According to WC, ordered Ge₀.₈Si₀.₂C in Cm (+0.5% [010] uniaxial strain) (remark: doubtful) has a density of states within about 0.2 eV of the Fermi energy of 0.112 states/eV per atom. According to HSE06+D3, C₂H₇ClN₄O₄Te in P1̄ has a V/N of 11.7 A^3/atom. According to SCAN, NiCoHfSi₂ in Cccm (remark: doubtful: it includes the strain energy of another functional's geometry) has a formation energy of -0.74 eV/atom. At the vdW-DF2 level, Zn₂Co₄HfGe in P4/mmm (with the lattice vectors of HfRu₄Zn₂Ge) shows a density of states within about 0.2 eV of the Fermi energy of 0.683 states/eV per atom, a spin polarisation of the electronic states near the Fermi level of 24.68 % and a largest atomic spin magnetic moment of 0.347 Bohr magnetons. According to TASK, SiC₂N₄ in Pn3̄m has a calculated band-gap energy of 5.58 eV. According to v2-sregTM, V₅TiC₄ in P4/m has a density of states within about 0.2 eV of the Fermi energy of 0.523 states/eV per atom. According to MS1, Lu₂S₃ in R3̄m (-1% biaxial strain parallel to (0001)) has a m_h* (harmonic average over directions) of 0.811 mₑ. At the HSE06 level, LuAsO₃ in R3m shows a V/N of 16.7 A^3/atom. According to optB88-vdW, AlIrTcTa in F4̄3m has a density of states within about 0.4 eV of the Fermi energy of 0.077 states/eV per atom. According to BEEF-vdW, MnV2Te4 in Cm has a calculated band-gap energy of 0.00 eV. According to vdW-DF3-opt1, Ti2RuNiAs2 in I-42d has a m_h* (harmonic average over directions) of 0.658 mₑ. According to HSE06, tetragonal zircon BiVO4 in I41/amd (+2.25% uniaxial strain along [001]) has a calculated minimum direct band gap of 3.819 eV, a strain energy of 4.670 meV atom⁻¹ and a uniaxial stress (+ tensile, − compressive) of 4.623 GPa. At the r2SCAN level, ScBi3Fe2O9 in C2/m (remark: doubtful: it includes the strain energy of another functional's geometry) shows a formation energy of -1.59 eV/atom. According to PET-OMat-S (machine-learned potential), Mo₄Ta₃ in I4/mmm has a V/N of 16.7 A^3/atom. According to HSE06, Ta₃BaO₈ in P2₁/m (remark: doubtful: a missing or small moment may come from starting with too little spin, or none) has a calculated band-gap energy of 0.00 eV. At the HSE06+D3(BJ) level, ZrSe₃ in Cmcm (with the lattice vectors of TiSe₃) shows a density of states within about 0.2 eV of the Fermi energy of 0.059 states/eV per atom.